Simulation summary

crystal & space group & method & result \\
\hline
Ti$_{2}$MgCaO$_{6}$ & #146 & r2SCAN meta-GGA & bulk over shear modulus 2.02; longitudinal sound speed 8.29 km/s; transverse sound speed 4.52 km/s; mean sound speed 5.04 km/s; Debye temperature 674 K; minimum lattice thermal conductivity 1.9 W/(m K) \\
TlNpS$_{2}$O$_{8}$ & #12 & r²SCAN shifted to the HSE06 gap & refractive index at 589 nm (at 6° from a) 1.67; refractive index at 589 nm (along b) 1.70; refractive index at 589 nm (nearly perpendicular to the ab plane) 1.73 \\
YScN2 & R-3m & r2SCAN meta-GGA & elastic constant (C11) 371 GPa; elastic constant (C12) 98.1 GPa; elastic constant (C13) 88.3 GPa; elastic constant (C33) 392 GPa; elastic constant (C44) 139 GPa; elastic constant (C14) -11.3 GPa \\
SnNi$_{2}$P & #62 & r2SCAN meta-GGA & states at the Fermi level 0.30 per eV per atom \\